Computed values

PBEsol + Landauer transport predicts that the boundary in a bicrystal of MnP-type NiSi twinned on (120) (remark: the same calculation in r2SCAN missed its lab check on pure metals' clean boundaries) has an AR of 1.73 fΩ m², a mean probability of electron backscattering at the interface of 51.0 % and a Landauer conductance per unit area of 0.2952 ×10¹⁵ S/m².